With PET-OMat-S (machine-learned potential), we obtain for As1 N1 Ti2 in P6₃/mmc (remark: without LO-TO splitting) a highest zone-center phonon of 511 cm-1. Calculations on Fe3 O5 Sr2 in Cmmm with GGA-PBEsol (remark: doubtful) yield a formation energy of -1.77 eV/atom. With r²SCAN, we obtain for Pd1 Ru5 Si4 Ta2 in I4/mmm a formation energy of -0.53 eV/atom. Calculations on Mo1 Ta2 Ti1 in Fm3̄m with GGA-PBEsol yield a density of states within about 0.2 eV of the Fermi level of 1.440 states/eV per atom, a mean Fermi velocity of 4.603 10⁵ m/s, a shear modulus (Hill average) of 62.04 GPa, a Young's modulus (Hill average) of 168.7 GPa, an elastic constant C11 of 284.6 GPa and an elastic constant C12 of 158.2 GPa. With PET-OMat-S (machine-learned potential), we obtain for Al3 As2 Ga3 P4 in P3m1 a bulk modulus of 73 GPa. With HLE16, we obtain for H6 La1 Na1 Os1 in F4̄3m (remark: doubtful) an electron effective mass of 7.56 m_e. Calculations on hexagonal Sb₂Te in P3̄m1 (+0.8% uniaxial strain along [1-100]) with HISS (remark: doubtful) yield a calculated smallest direct gap of 0.213 eV. Calculations on Al1 As1 in P4₂/mnm with RS-DDH yield a calculated smallest direct gap of 2.240 eV. Experiment gives Al1 As1 (zincblende, F-43m) a smallest direct gap of 3.03 eV (300 K, excitonic gap, high impurity content, photoluminescence). With SCAN+rVV10, we obtain for Ca1 F4 Sn1 in P4/mmm a formation energy of -3.29 eV/atom. With r²SCAN, we obtain for I6 La1 Na2 Tl1 in R3 (at 2 GPa) a change in volume of -10.57 %. Calculations on As4 Ga1 In3 in P4̄m2 with GGA-PBEsol yield a formation energy of -0.21 eV/atom. With PET-OMAD-S (machine-learned potential), we obtain for Mg1 Pb3 S2 Se2 in R3̄m an elastic constant C44 of 47.00 GPa, a Poisson's ratio (Hill average) of 0.266, a longitudinal speed of sound in a polycrystal of 3.642 km/s, a transverse speed of sound in a polycrystal of 2.057 km/s and an elastic Debye temperature of 233.6 K. Calculations on Ag1 Al1 Co2 in P3m1 with AM05 yield a magnetic moment of 0.80 μB/atom. Calculations on Ca2 La1 Ru1 Sr1 in P4/mmm with GGA-PBEsol yield a density of states within about 0.2 eV of the Fermi level of 0.838 states/eV per atom, a shear modulus (Hill average) of 17.53 GPa, a Young's modulus (Hill average) of 44.72 GPa, an elastic constant C11 of 53.59 GPa, an elastic constant C12 of 12.34 GPa and an elastic constant C13 of 22.04 GPa. Calculations on Au1 Si1 in Immm (on the lattice of CuSi) with HSE yield a calculated band gap of 0.00 eV. Calculations on Al1 B5 N6 in P3m1 (+0.75% biaxial strain in the (0001) plane) with r²SCAN (remark: without LO-TO splitting) yield a highest zone-center phonon of 1263 cm-1. With r²SCAN, we obtain for La4 Ni1 Pt3 Si4 in C2 a volume of 21.8 Å³/atom. Calculations on MgAl2TiO6 in R3 (-2.4% uniaxial strain along [0001]) with DD-RSH-CAM yield a calculated band gap of 7.16 eV. Calculations on Bi1 Ti2 V1 in P4/mmm with GGA-PBEsol yield a bulk modulus of 127 GPa. Calculations on Ge4 S2 Se5 Te1 in P3m1 with r2SCAN+D3(BJ) yield a volume of 22.6 Å³/atom. Calculations on Cl6 Li1 Rb1 Sn1 in P312 (+1.6% biaxial strain in the (0001) plane, other dimensions held) with OFR2 yield a calculated smallest direct gap of 3.238 eV. Calculations on Ca3 O1 Si1 in Imma with HSE (remark: without LO-TO splitting) yield a highest zone-center phonon of 388 cm-1. With PBEsol+SOC, we obtain for Mg1 Sm2 Y1 in P4mm a density of states within about 0.2 eV of the Fermi level of 4.578 states/eV per atom, a largest spin moment on one atom of 5.634 μB and a largest orbital moment on one atom, in size of 1.655 μB. Calculations on Br5 Cs2 I1 Th1 in I4mm with HSE06+BSE (remark: doubtful) yield a binding energy of the lowest direct exciton of 1.382 eV, an energy of the lowest bright exciton of 3.545 eV and a refractive index at 589 nm with excitons of 1.984.